Formula	Symmetry	Case	Theory	Remark	Result
ZrTiNb2N4	C2/m	-	PET-MAD-S 1.6 (machine-learned potential)	without LO-TO splitting	highest phonon wavenumber at q = 0 (without LO–TO splitting) 585 cm⁻¹
OsRhAl2	Fm-3m	(110) surface, 12.7 Å film	GGA-PBEsol	-	nearest-neighbor distance averaged over all atoms 2.558 Å; z_max − z_min of the slab's atomic positions 10.57 Å; separation of the closest pair of atoms 2.540 Å
LiFeP	P4/nmm	As substituting for P, 1 in 8	PET-OMat-S (machine-learned potential)	-	energy of substitution 0.77 eV
rhombohedral InSbTe₃	R3m	two-dimensional crystal, 3L	optB88-vdW	doubtful	DOS near EF (about ±0.2 eV) 0.166 states/eV per atom
cubic aluminum antimonide (AlSb)	F-43m	(110)-oriented surface, 13.1 Å thick layer	SevenNet-l3i5+D3(BJ) (machine-learned potential)	-	surface energy γ 0.68 J/m²
tetragonal copper titanium sulfide (CuTi₂S₄)	I4₁/amd	-	GFN1-xTB (tight binding)	-	DOS near EF (about ±0.4 eV) 1.012 states/eV per atom
FeSi-type RuSi	P213	(001) surface, 9.4 Å film	GGA-PBEsol	-	vacuum work function 4.69 eV
(11-20)-oriented hexagonal Hf-Al compound HfAl surface	P-6m2	6.1 Å thick layer	GGA-PBEsol	doubtful: it includes the strain energy of another functional's geometry	surface energy γ 1.60 J/m²
rhombohedral AlAsInP	R3m	-	PBEsol+D3(BJ)	-	calculated widest DOS gap near the Fermi level EF 0.932 eV; calculated HOMO-LUMO energy gap ΔEHL 0.932 eV
orthorhombic Pt-Cu compound Pt₃Cu	Pmmm	-	GGA-PBE	-	E_f -0.06 eV atom⁻¹
orthorhombic magnesium cadmium sulfide (MgCd₃S₄)	Amm2	cadmium-site indium (site 2 of 2), 16.7% In doping	GGA-PBE	-	unit-cell edge length a 4.184 Å; lattice constant b 8.370 Å; c-axis length 11.82 Å; doped-site bond distance d_avg, averaged over the 4 nearest neighbours 2.603 Å; per-atom volume change ΔV/V0 2.281 %
(110)-oriented B2 AgSc surface	-	14.4 Å thick layer	GGA-PBEsol	-	surface energy γ 1.27 J/m²
trigonal Ge₅Si₃	P3m1	neutral krypton at an interstitial site, periodic cell with 32 atoms	GGA-PBEsol	-	calculated HOMO-LUMO energy gap ΔEHL 0.091 eV
orthorhombic Cu₂S₂Se₂W	Fmm2	-	GGA-PBE	doubtful	electron effective mass m* 1.12 mₑ
fluorite-type CoSi2	Fm-3m	-	rSCAN	-	DOS near EF (about ±0.2 eV) 0.321 states/eV per atom; average vF 7.884 10⁵ m/s
MnP-type PdSi	-	-	LDA	-	DOS near EF (about ±0.4 eV) 0.263 states/eV per atom